The (110) surface plane of MgIn<sub>2</sub>F<sub>4</sub> in C2/c, #15 (In termination above F) was studied in DFT-r2SCAN, where its outer atoms move out from slab middle (In) equals -0.39 Å.
The (100) surface plane of Rb<sub>2</sub>WO<sub>4</sub> in C2/m, #12 (Rb termination above O) was studied in DFT-r2SCAN, where its outer atoms move out from slab middle (Rb) equals -0.17 Å.
The (011) surface of Ho6Ni2Sn in Immm (ending in half a plane of Sn over Ho) was studied in DFT-r2SCAN, where its outer atoms move out from slab middle (Sn) equals -0.38 Å.
Within r²SCAN+rVV10, the (0001) surface plane of CaMg<sub>2</sub>Bi<sub>2</sub> in P-3m1, #164 (Mg termination above Bi) is found to have an outer atoms move out from slab middle (Mg) of -0.25 Å.
The (0001) surface plane of Mn<sub>3</sub>Cr<sub>2</sub>Te<sub>8</sub> in P-3m1, #164 (half a layer of Cr termination above 3 Te) was studied in r²SCAN+rVV10, where its outer atoms move out from slab middle (Cr) equals -0.10 Å.
The (110) surface of Ag4TeSe5 in I4/m (ending in AgSe over Se) was studied in DFT-r2SCAN, where its outer atoms move out from slab middle (Se) equals -0.11 Å and its outer atoms move out from slab middle (Ag) equals -0.23 Å.
The (131) surface plane of YSc<sub>5</sub>N<sub>6</sub> in C2/m, #12 (YSc<sub>5</sub>N<sub>6</sub> termination above YSc<sub>5</sub>N<sub>6</sub>) was studied in DFT-r2SCAN, where its outer atoms move out from slab middle (N) equals -0.07 Å, its outer atoms move out from slab middle (Sc) equals -0.10 Å and its outer atoms move out from slab middle (Y) equals 0.11 Å.
The (011) surface plane of RbHg<sub>2</sub> in Imma, #74 (Hg termination above Hg and Rb) was studied in DFT-r2SCAN, where its outer atoms move out from slab middle (Hg) equals -0.37 Å.